Computed values

trigonal RePt$_3$SSe$_7$ (space group P3m1, no. 156); rev-vdW-DF2; enthalpy of formation -0.28 eV/atom
orthorhombic Li$_5$CdAg$_6$Sn$_4$ (space group Fmm2, no. 42); PW91; N(E) within ~0.4 eV of E$_F$ 0.275 states/eV per atom
trigonal Al$_3$As$_2$P (space group P3m1, no. 156); GFN1-xTB (tight binding); lowest zone-centre optic mode frequency (negative when imaginary) 45.73 cm⁻¹
rhombohedral CrCo$_3$ (space group R$\bar{3}$m, no. 166); MEAM (force field); bulk modulus K 205 GPa
beta-H$_2$CdO$_2$, ε$_{biax}$ = -1.6% in the (0001) plane; PBEsol+D3(BJ); orientationally averaged electronic relative permittivity ε$_r$,∞ 3.642; mean long-wavelength refractive index 1.908; signed birefringence (n$_ε$ − n$_ω$) -0.200; vs experimental value: unstrained H2CdO2 (P-3m1): refractive index = 1.7 (at 589 nm, least principal value)
tetragonal WGeO$_4$ (space group P4/mmm, no. 123); r2SCAN (remark: doubtful: it includes the strain energy of another functional's geometry); enthalpy of formation -1.53 eV/atom
hexagonal LaPd$_2$In (space group P6$_3$/mmc, no. 194), at a pressure of 4 GPa; r2SCAN (remark: doubtful: the average over energy may be far from the value at the Fermi level itself, and can even change the other way); N(E) within ~0.2 eV of E$_F$ 0.498 states/eV per atom
tetragonal HfO$_2$, ε$_{biax}$ = +1% in the (001) plane; PET-OMat-S (machine-learned potential); lowest zone-centre optic mode frequency (negative when imaginary) 21.07 cm⁻¹